Q: What does r²SCAN+rVV10 give for Tl2NbI5 (P4/mmm)?
A: The total magnetic moment per atom is 0.00 μB/atom.

Q: What does r²SCAN+rVV10 give for Tb5BS4 (I4/m) (remark: 4f moments left out)?
A: The total magnetic moment per atom is 0.00 μB/atom.

Task: estimate the r2SCAN result for Na$_4$Cl (R$\bar{3}$m).
Answer: total magnetic moment per atom 0.00 μB/atom

Task: estimate the r2SCAN result for Ag2ZnSnS4 (Pc).
Answer: total magnetic moment per atom 0.00 μB/atom